| Crystal | Symmetry | Method | Result |
|---|---|---|---|
| ThTe | P63/mmc | r2SCAN | enthalpy of formation -1.17 eV atom⁻¹ |
| Lu4Ni4Pb3 | Immm | r²SCAN+rVV10 | enthalpy of formation -0.45 eV atom⁻¹ |
| Mg2ZnP2 | P3m1, no. 156 | r2SCAN | high-frequency dielectric constant 9.29; frequency of the lowest Γ-point optical mode 121 1/cm; highest phonon frequency at Γ with the non-analytical term correction 407 1/cm; average polar-mode frequency ⟨ω⟩ 169 1/cm |
| Li2ZnTeSe | P3m1, no. 156 | r2SCAN | calculated direct gap Eg^dir 2.42 eV |